Crystal	Space group	System	Method	Remark	Electron effective mass m* [mₑ]
LaSc3B4O12	R32, No. 155	same cell size and shape as LaFe3B4O12	PBEsol	doubtful	3.11
Y3Si6N11	P4bm, No. 100	-	PBEsol	doubtful	1.93
K2WO4	C2/m, No. 12	-	r²SCAN	-	2.11
Al3PAs2	Cmc21, No. 36	uniaxially strained by -1.5% along [010]	RPBE	-	0.32